amorphous Al2O3 with a surface OH density of 7.2 nm⁻², band of the O-H stretch of OH bonded to Al and Hf (one mode per cell) at the reacting site after the step O-H* + HfCl4 → O-HfCl3* + HCl, 1.1 nm² cell | PBEsol (remark: not checked against measurements; one small patch, and a learned potential made the glass; other bonds also changed, which the equation doesn't show; the product may have lower forms) | IIR per cell (E ⊥ surface) 31 km/mol
Si(110), with one H on each top Si atom, etch step (*Si)(*SiH)2SiF + F(g) → (*SiH)2SiF2 + *Si• (F• breaking the Si-Si back bond), 1.25 nm² cell | r2SCAN+rVV10 (remark: its k-points omit Γ, so the gap may be too wide) | position of the slab's highest filled level prior to reaction, with the vacuum level set to zero -5.45 eV | E_LUMO − E_vac of the slab before reaction -3.37 eV
trimolybdenum silicide in Pm-3n, S bound to the Mo vacancy | r2SCAN+rVV10 on rescaled r2SCAN geometries (remark: not checked against measurements) | log10 of the vacancy-to-host-atom ratio at which half of the sulfur is trapped at 100 °C -80.4 | log10 of the vacancy-to-host-atom ratio at which half of the sulfur is trapped at 400 °C -44.7 | log10 of the vacancy-to-host-atom ratio at which half of the sulfur is trapped at 800 °C -28.1
amorphous SiO2 between TiN(001) electrodes with 1.7 more O per nm², Ti atom (bonded to 4 N at 1.94 to 2.14 Å and 1 O at 2.23 Å; 2.8 Å from the defect's centre; in the electrode's outer plane) at Al on N's site (2.0 Å into the amorphous SiO2 from the electrode's outer plane) in a stack | PBEsol ΔSCF on r2SCAN geometries (remark: atoms' shifts narrowly missed their lab check; one small model of the interface; atoms move off their sites) | Ti 2p core-level shift (CLS) referenced to the same atom in the defect-free cell -0.86 eV | initial-state term of ΔEB(Ti 2p) relative to the same atom in the defect-free model -0.82 eV | contribution of final-state screening to the titanium 2p XPS shift compared with the same atom without the defect -0.04 eV
OsAl in Pm-3m, bromine interstitial defect, most stable site, Br next to 2 Al and 4 Os, Br taken from Br2 gas | RPBE on rescaled r2SCAN geometries (remark: not checked against measurements; the small cell strains the interstitial, raising its energy) | solution energy E_sol excluding zero-point energy 8.20 eV | dissolution energy with r2SCAN zero-point correction 8.24 eV
H-covered Ge(110) with one adatom bound to each topmost Ge, etch step (*Ge)(*GeH)2GeH + H2(g) → (*GeH)2GeH2 + *GeH (H2 breaking the Ge-Ge back bond), 1.36 nm² cell | HSE06-D3(BJ)//r2SCAN+rVV10 with a ωB97M-V cluster correction (remark: r2SCAN+rVV10 missed its lab check on barriers) | reaction barrier measured from the adsorbed initial state 2.67 eV | TS energy relative to isolated reactants 2.62 eV | reverse activation energy 2.06 eV
tantalum hemicarbide in P-3m1, chlorine interstitial defect, another low site, Cl takes a site of C and pushes that atom out, Cl next to 6 Ta and 1 C, host C displaced off the lattice sites, 0.22 Å from the nearest ideal C site | r2SCAN (remark: rough, from a coarse k-mesh) | Ω_rel 12.3 Å^3
defect-free freestanding 1H-WSe2 monolayer with one Br atom on it, at the transition state for passing through | r2SCAN+rVV10 (remark: bonds of the sheet break open; new bonds form within the sheet) | energy cost of deforming the sheet 7.74 eV | total magnetic moment 1 μB | maximum magnitude of an atomic moment opposed to the main moment, PAW-sphere integrated 0.35 μB | μ_max (PAW sphere) 0.50 μB
rhodium in Fm-3m, Sn randomly substituted for Rh, 12.0 per 100 lattice sites | r2SCAN on PBEsol geometries | N(EF) 1.1 states/(eV atom)
titanium disilicide in Cmcm, ruthenium diffusing by the vacancy mechanism, on Ti's site, paired with a vacancy of Ti, axes a < c < b, rich limits set by the pure elements or spontaneous vacancies, ignoring other compounds | PBEsol on r2SCAN geometries (remark: the same calculation in r2SCAN missed its lab check; an upper bound; diffusion in real samples may be far faster) | activation energy of diffusion with equilibrium vacancies, Ti-rich 7.30 eV | activation energy of diffusion with equilibrium vacancies, Si-rich 5.29 eV
3C-SiC in F-43m, Rh on Si's site, 3C polytype, charge -1, spin 1, about Cs symmetry, nucleus: C with 3 Si at 1.84 to 1.87 Å and 1 Rh at 2.02 Å, 2.02 Å from the atom with the most spin, mean of 2 alike | PBEsol on HSE06 geometries (remark: the ground state is unsure) | carbon-13 contact hyperfine coupling 0.15 MHz | anisotropic ¹³C HFC A_aniso (A∥ = A_iso + 2A_aniso) 3.36 MHz | net spin within the atom's Voronoi cell 0.085 electrons
gaseous AlMe2(SiMe3), name: dimethyl(trimethylsilyl)aluminium | binary-encounter-Bethe (BEB) theory on G0W0 levels//ωB97X-D3(BJ) (remark: not checked against measurements) | k_ion (Maxwellian electrons, kBT = 2 eV) 7.8e-16 m³/s | k_ion (Maxwellian electrons, kBT = 3 eV) 5.9e-15 m³/s | k_ion (Maxwellian electrons, kBT = 5 eV) 3.6e-14 m³/s | k_ion (Maxwellian electrons, kBT = 10 eV) 1.8e-13 m³/s
single ruthenium adatom on the (111) surface of platinum with quarter-monolayer chlorine coverage | PBEsol (remark: not checked against measurements; a lower site may have been missed; the adatom is metastable, as it's lower once it enters or rearranges the surface; it may sink or react before it hops; it has partly or wholly broken a bond of the surface; functionals disagree on its spin; the clean slab's structure differs between functionals; the added element's arrangement is assumed) | adatom migration barrier for hopping in the most favorable direction 0.456 eV
monoclinic HfO2 in P21/c, Pd on Hf's site, charge -1, spin 1/2, about C1 symmetry, nucleus: O with 1 Pd at 1.97 Å and 2 Hf at 2.05 to 2.07 Å, 1.97 Å from the atom with the most spin | HSE06 | smallest-magnitude principal value of the ¹⁷O hyperfine tensor -6.08 MHz | ¹⁷O A-tensor eigenvalue of intermediate magnitude -6.29 MHz | ¹⁷O HFC principal value Aii (greatest in magnitude) -16.2 MHz | core spin-polarisation contribution to A_iso(¹⁷O) 1.89 MHz
Ga2O3 (amorphous), O atom (bonded to 3 Ga; 2.46 Å from the defect) at an O vacancy holding one H (charge -1; as H on metal; the missing O was bonded to 3 Ga; nearest metals Ga at 1.4 Å, Ga at 1.7 Å, Ga at 2.1 Å, Ga at 3.1 Å and Ga at 3.5 Å) | LAK on r2SCAN geometries (remark: such values missed their lab check; a learned potential made the glass; metals trap two of the electrons) | ¹⁷O QCC (C_Q) 4.54 MHz
β-Si3N4(0001) functionalized with 6.0 NH2 and 6.0 NH per square nanometer, reaction Ga-N-H* + SiH2Cl2 → Ga-N-SiH2Cl* + HCl (next cycle's ligand exchange; following N-H* + GaMe3 → N-GaMe2* + CH4 and then N-GaMe2* + NH3 → N-GaMe(NH2)* + CH4 and then N-GaMe(NH2)* + NH3 → N-Ga(NH2)2* + CH4; the grafted Ga is bonded to one N and one NH2 of the surface), 1.50 nm² cell | r2SCAN+rVV10 (remark: not checked against measurements) | E_ads before reaction (negative = bound) -1.42 eV | overall reaction energy ΔE (isolated reactants → isolated products) -0.06 eV | reaction energy from separated reactants to separated products at the most favorable site found -0.15 eV | reaction energy ΔEr before product desorption, referenced to the separated reactants -1.21 eV | desorption energy of the gas-phase product 1.15 eV
SiCH3/HfSi(210) adsorption system (Si-terminated surface, crystal axes chosen so that b < c < a) | rev-vdW-DF2 | Bader net charge Q_ads -0.39 e | Δφ on adsorption at 1.07 nm² per adsorbate -0.24 eV | largest harmonic frequency of the adsorbed species 3024 cm⁻¹
MgAl2O4 spinel in Fd-3m, interstitial W, with the pure elements as reservoirs | HSE06 (remark: a lower state may be missing; a hybrid suits this metal reservoir poorly; not checked against measurements) | energy of defect formation with the Fermi level at the gap centre 7.87 eV | preferred defect charge q with the electron chemical potential at mid-gap 3 e | formation energy in the +4 charge state with the Fermi level at the valence band maximum -5.62 eV | formation energy in the +3 charge state with the Fermi level at the valence band maximum -2.91 eV | formation energy in the +2 charge state with the Fermi level at the valence band maximum 1.80 eV | formation energy in the +1 charge state with the Fermi level at the valence band maximum 7.28 eV
2H-MoSe2 (space group P63/mmc) with Hf replacing 4.17% of the Mo atoms (6.7×10²⁰ cm⁻³), bulk layered crystal, periodic array of neutral dopants, at the undoped r2SCAN+rVV10 lattice, no spin-orbit coupling | r2SCAN on r2SCAN+rVV10 geometries (remark: the same calculation in HSE06 missed its lab check) | m_opt (pristine host, rigid-band model, equal hole density) 1.00 mₑ | unscreened plasma energy Ep for an equal density of holes in the frozen band structure of the undoped crystal 1.36 eV
low-density amorphous InGaZnO4 (5.24 g/cm³), In atom (bonded to 5 O; 3.83 Å from the defect) at an O vacancy with one H 2.1 Å away (charge -1; as H on metal; the missing O was bonded to 2 Ga and 1 Zn; the metals nearest to the vacant site are Ga at 1.4 Å, Ga at 1.4 Å, Zn at 1.9 Å, Ga at 3.8 Å and In at 3.8 Å) | LAK on r2SCAN geometries (remark: such values missed their lab check, which had only other elements; a learned potential made the glass; metals trap two of the electrons, and in HSE06 such forms are almost never as stable as charge +1) | nuclear quadrupole interaction constant C_Q(¹¹⁵In) 256 MHz
a-In–Ga–Zn–O with cation ratio In:Ga:Zn = 3:1:2, O atom (bonded to 1 In, 1 Ga and 1 Zn; 3.88 Å from the defect) at an O vacancy (charge +2; the missing O was bonded to 3 In; nearest metals In at 2.5 Å, In at 2.6 Å, In at 3.0 Å, Zn at 3.2 Å and Zn at 3.4 Å) | r2SCAN (remark: not checked against measurements; a learned potential made the glass; without the cell's charged background, about 0.2 eV higher per unit of positive charge; with the core hole its sign may differ) | initial-state contribution to the O 1s binding energy shift from the average over O atoms in the defect-free film 0.02 eV | O 1s binding energy shift in the initial-state approximation, relative to the same atom without the defect -0.19 eV
amorphous ZrO2 film with TiN(001) top and bottom electrodes and 5.2 × 10¹⁴ cm⁻² of extra oxygen, added O atom (bonded to 5 Ti at 2.00 to 2.31 Å; in the electrode's outer plane) at O on N's site (in the electrode's outer plane) in a stack | r2SCAN ΔSCF (remark: atoms' shifts narrowly missed their lab check; one small model of the interface; the oxide's binding energies are probably too high) | O 1s CEBE (zero at EF, scale calibrated to one measured line) 530.44 eV
pristine Ru(0001), band of the in-plane vibration of H bonded to three Ru (the higher in wavenumber of 2 such; 6 modes per cell) at the reacting site after the step SiH2* → SiH* + H* (earlier: SiH4 dissociates at its bond to H, then the fragment gives H to the face), 1.0 nm² cell | r2SCAN+rVV10 (remark: such values missed their lab check in r2SCAN+rVV10; one H had left the Si atom beforehand, which the equation doesn't show; the product may have lower forms) | harmonic vibrational frequency of the band's lowest mode 761 cm⁻¹ | highest harmonic frequency in the band 858 cm⁻¹
indium gallium oxide (amorphous, 2 In per 1 Ga), O atom (bonded to 2 In and 1 Ga; 1.84 Å from the defect) at interstitial H (charge +1; as a hydroxyl; nearest metals Ga at 2.4 Å, In at 2.6 Å, Ga at 2.7 Å, In at 2.7 Å and Ga at 2.8 Å) | r2SCAN (remark: not checked against measurements; a learned potential made the glass; without the cell's charged background, about 0.2 eV higher per unit of positive charge; with the core hole its sign may differ) | initial-state contribution to the O 1s binding energy shift from the average over O atoms in the defect-free film 0.16 eV | O 1s binding energy shift in the initial-state approximation, relative to the same atom without the defect 0.30 eV